Calculated properties

We ran r2SCAN+rVV10 on a Be (0001) [P63/mmc]/Ru (0001) [P63/mmc] stack and found that its work of separation is 4.88 J/m², its shortest distance across is 2.17 Å and its contact potential is 0.302 eV. When a NbN (100) [Fm-3m]/SrO (100) [Fm-3m] stack is calculated with r2SCAN+rVV10 (remark: this method failed a lab check: work of separation), the work of separation is 1.29 J/m².